Computed values

RuPN (space group Pmn21)
functional: DFT (LDA)
remark: doubtful: it includes the strain energy of another functional's geometry
energy of mixing from RuN2 and RuP2 in the Pnnm structure: -16.40 meV/atom